According to DFT-r2SCAN, Cr interstitial at the 90° Shockley partial dislocation in Si in Fd3̄m (Burgers vector 1/6⟨112⟩, line along ⟨110⟩, glide plane (111), core structure: glide set, with the single-period reconstruction, one defect per 15.4 Å of line) has a dNN(Cr), bulk, q = +1 of 2.47 Å, a net charge on the chromium atom from Löwdin population analysis, for the bulk defect with total charge +1 of 0.72 e and a m_Hirshfeld(Cr) in the bulk, q = +1 of 3.52 μ_B.
According to DFT-r2SCAN, Cr on Ga's site at the threading mixed (a+c) dislocation in GaN in P63mc (Burgers vector 1/3⟨11-23⟩, line along [0001], glide plane (1-100), lowest core structure found, one defect per 10.4 Å of line) has a nearest-neighbor distance of Cr at the dislocation core, charge state 0 of 1.83 Å, a Löwdin Q(Cr), core site, charge state 0 of 1.22 e, a Hirshfeld moment on the Cr atom at the dislocation core (q = 0) of 2.68 μ_B, a distance of the lowest-energy site from the dislocation core centre, charge state 0 of 4.2 Å and a percentage excess in Voronoi volume, in the pristine core, at its preferred site in charge state 0 of 8.5 %.
According to DFT-r2SCAN, substitutional Cr on the Ga site at the As-core 30° Shockley partial in AsGa in F4̄3m (Burgers vector 1/6⟨112⟩, line along ⟨110⟩, glide plane (111), core structure: glide set, with its core atoms paired along the line, one defect per 16.0 Å of line) has a nearest-neighbor distance of Cr at the dislocation core, charge state -1 of 2.49 Å, a Löwdin Q(Cr), core site, charge state -1 of 0.82 e, a Hirshfeld moment on the Cr atom at the dislocation core (q = -1) of 3.68 μ_B, a distance of the lowest-energy site from the dislocation core centre, charge state -1 of 2.2 Å and a percentage excess in Voronoi volume, in the pristine core, at its preferred site in charge state -1 of 8.0 %.
At the DFT-r2SCAN level, Cr on Al's site at the antiphase boundary on (110) in RuAl in Pm-3m (with a shift of 1/2[1-11], after sliding sideways from the ideal structure) shows a nearest-neighbor distance of Cr on the site nearest the fault plane of 2.522 Å, a shortest interatomic distance to Cr at a site far from the fault of 2.546 Å and a relaxation volume Ω_rel in the bulk-like region distant from the fault of -1.4 Å3.
According to DFT-PBEsol, substitutional Cr (Cu site) at the 1/2⟨110⟩ dislocation of edge character in Cu in Fm3̄m (b = 1/2⟨110⟩, ξ ∥ ⟨112⟩, (111) glide plane, defect repeated periodically every 8.7 Å along the line) has a Cr nearest-neighbour distance at the dislocation core of 2.48 Å, a Löwdin Q(Cr), core site of 0.08 e, a local magnetic moment of Cr at the dislocation core (Hirshfeld partitioning) of 3.07 μ_B, a distance of the lowest-energy site from the dislocation core centre of 4.3 Å and an excess Voronoi volume of its most stable site in the clean dislocation core of 5.9 %.
At the DFT-PBEsol level, Rh-site Cr impurity at the 60° dislocation (b = 1/2⟨110⟩) in Rh in Fm3̄m (b = 1/2⟨110⟩, ξ ∥ ⟨110⟩, (111) glide plane, defect repeated periodically every 8.0 Å along the line) shows a nearest-neighbor distance of Cr in the bulk of 2.63 Å, a Löwdin partial charge of Cr in bulk material of 0.39 e and a Hirshfeld moment on the Cr atom in the bulk crystal of 0.69 μ_B.
At the RPBE level, substitutional Cr (Ni site) at the 1/2⟨110⟩ dislocation of edge character in Ni in Fm3̄m (b = 1/2⟨110⟩, ξ ∥ ⟨112⟩, (111) glide plane, defect repeated periodically every 8.7 Å along the line) shows a Cr nearest-neighbour distance at the dislocation core of 2.43 Å, a Löwdin Q(Cr), core site of 0.26 e, a distance of the lowest-energy site from the dislocation core centre of 1.2 Å and an excess Voronoi volume of its most stable site in the clean dislocation core of 5.1 %.